formula; space group; case; functional; remark; result
asymmetric Σ9 [11̄0] tilt boundary in face-centred cubic silver with boundary plane (771) in one grain and (5̄5̄7) in the other; -; -; r2SCAN; not checked against measurements; work of cleaving the perfect crystal on the boundary's planes 2.06 J/m²
bare Cu(111) slab; -; "reaction HfCl4 → HfCl3* + Cl* at a full inhibitor layer of 2,2,6,6-tetramethyl-3,5-heptanedione (enol) (bound by Hthd → C11H19O2* + ½ H2; 1.3 per nm²), simulation cell cross-section 1.48 nm²"; optB88-vdW//r²SCAN+rVV10; "not checked against measurements; an unconfirmed saddle; includes a rearrangement of the surface; the inhibitors move aside, over an unknown barrier"; "transition-state energy (relative to the separated reactants) -2.37 eV; shift of the transition-state energy by the inhibitor (inhibited less uninhibited surface, each at its best site) -1.66 eV"
3-atom Sn cluster on bare Ti-terminated TiN(111); -; lowest-energy structure found, unreacted with the surface; PBEsol; "the same calculation in r2SCAN+rVV10 missed its lab check; a much lower form may have been missed; the program warned about an electronic state; the slab's magnetism may be an artefact"; "energy to detach one atom as an isolated adatom 0.27 eV; binding energy per atom against free atoms (positive if bound) 4.83 eV"
a-InGaZnO (In:Ga:Zn = 10:1:1); -; "In atom (bonded to 5 O and 1 H; to 5 O without the defect; 2.12 Å from the defect) at interstitial H (charge -1; as H on metal; nearest metals In at 1.8 Å, In at 2.1 Å, In at 2.8 Å, In at 2.8 Å and In at 2.8 Å)"; HSE06 on r²SCAN geometries; "such values missed their lab check, which had only other elements; a learned potential made the glass; usually not the lowest form at this charge; the sign means little, as η is near 1"; quadrupole coupling C_Q of ¹¹⁵In -184 MHz
gaseous SiF4; -; name: silicon tetrafluoride; ωB97M-V without VV10//ωB97X-D3(BJ); -; "dipole moment 0.00 D; mean static electronic polarizability 3.41 Å³"
substrate-free Hf₀.₅Zr₀.₅O₂ film with a thickness of 6 cation layers, cut parallel to the (001) plane of the polar Pca21 crystal; -; polar axis c, Hf and Zr in alternate planes, with 2 × (O replaced by NH) on each face per 26 Å² cell, faces named by its polarization as cut; one-shot HSE06 on r²SCAN+rVV10 orbitals and geometries; "not checked against measurements; the film left that phase as it relaxed, and what it became depends on the search; rough, as the bare film leaves this phase"; energy change from the bare film (per O replaced by NH, taking up NH3 and giving off H2O, negative if favorable) 0.901 eV
Ta(NH₃)Cl₅(ads) → TaCl₅(ads) + NH₃(ads) on ε-TaN(101̄1) (N termination); -; -; r²SCAN+rVV10//rev-vdW-DF2; "the same calculation in rev-vdW-DF2 missed its lab check; the barrier may be far too high, as the path may not begin at the reactant's lowest pose; only an estimate, as no saddle converged"; activation barrier from the adsorbed reactant 0.29 eV
CH₂N* -> CH₂* + N* on IrSi(011) with Si termination, in the b < a < c setting; -; -; r²SCAN+rVV10//rev-vdW-DF2; not checked against measurements; reaction energy (each species adsorbed separately) 0.67 eV
crystalline ScF₃; Pm-3m; etch reaction ScF3(s) + HBr(g) → ScF2Br(g) + HF(g); r²SCAN+rVV10; -; overall reaction energy per atom removed 3.82 eV
hydroxylated α-Al₂O₃(0001) slab with 15.3 bridging OH per nm² of surface; -; ordered monolayer of the aminosilane C10H17NSi (O-H* + R-SiMe2(NMe2) → O-SiMe2R* + HNMe2, R = phenyl), 2.56 molecules/nm², 2 per cell; rev-vdW-DF2; "this kind of calculation missed its lab check; such changes were mostly too negative"; change in work function on coating (the step in the vacuum level, with no band bending) 0.21 eV
Si2H6 adsorbed on Si(111), with one H on each top Si atom; -; coverage 0.87 per nm², intact; ωB97M-V//r²SCAN+rVV10; not checked against measurements; adsorption energy (negative if bound) -0.27 eV
Rh-Rh contact between fcc (111) faces with interfacial Cl at 3.6 at/nm²; -; lower layer first, close-packed directions parallel, aligned electrodes; PBEsol; "the same calculation in r2SCAN missed its lab check; an idealized interface"; work of separation (at the weakest cut) 2.99 J/m²
non-crystalline In-Zn oxide of metal composition In:Zn = 1:3; -; "O atom (bonded to 2 In and 1 Zn; to 2 In and 2 Zn without the defect; 3.44 Å from the defect) at interstitial H (charge -1; as a hydroxyl; nearest metals Zn at 2.2 Å, Zn at 2.4 Å, Zn at 2.4 Å, In at 2.6 Å and Zn at 2.7 Å)"; LAK on r²SCAN geometries; "such values missed their lab check; a learned potential made the glass; it may ionize in a larger cell; metals trap two of the electrons, and in HSE06 such forms are almost never as stable as charge +1; includes a lasting rearrangement of the glass; the sign means little, as η is near 1"; quadrupole coupling C_Q of ¹⁷O 1.04 MHz
an adlayer of CH3O on Al/Co-terminated CoAl(110); -; 0.91 nm² cell; RPBE//rev-vdW-DF2; "not checked against measurements; the surface itself rearranges; may include the slab's own magnetism"; mean formation energy per adsorbate (11.0 per nm², against CH4(g), H2O(g) and H2(g)) 1.56 eV
gas-phase silylation RhCp(CO)2 + SiH4 → Rh(SiH3)(CO)2 + CpH; -; -; PW6B95-D3(BJ)//ωB97X-D3(BJ); not checked against measurements; reaction enthalpy at 298 K 124.6 kJ/mol
amorphous SiO2 with 4.1 OH per nm²; -; "reaction O-H* + ZnEt2 → O-ZnEt* + C2H6 (ZnEt2 = diethylzinc) at a full inhibitor layer of (dimethylamino)trimethylsilane (bound by SiMe3(NMe2) + H* → SiC3H9* + C2H7N; 2.8 per nm²), less one molecule per cell,, 1.45 nm² cell, gas at 10 Pa"; transition-state theory on HSE06-D3(BJ)//r²SCAN+rVV10; "not checked against measurements; one patch of a glass that a learned potential made; the slab has a lower form; with estimated vibrations"; "log10 of the net rate per site in s⁻¹, ignoring competing reactions (150 °C) -2.9; log10 of the net rate per site in s⁻¹, ignoring competing reactions (250 °C) -2.5; log10 of the net rate per site in s⁻¹, ignoring competing reactions (350 °C) -2.2"